- InGaZnO$_{4}$ in the amorphous state, Zn atom (neighbours O at 1.92, 1.94, 2.02 and 2.03 Å; nearest metal Ga at 3.06 Å; 2.67 Å from the defect) at interstitial H (charge +1; as a hydroxyl; nearest metals Zn at 2.5 Å, Zn at 2.5 Å, In at 2.6 Å, Zn at 2.7 Å and Ga at 3.1 Å): r2SCAN ΔSCF (remark: not checked against measurements; a learned potential made the glass; includes a lasting rearrangement of the glass; without the cell's charged background, about 0.2 eV higher per unit of positive charge) Zn 2p core-level shift (CLS) from the mean Zn binding energy in the pristine film -0.43 eV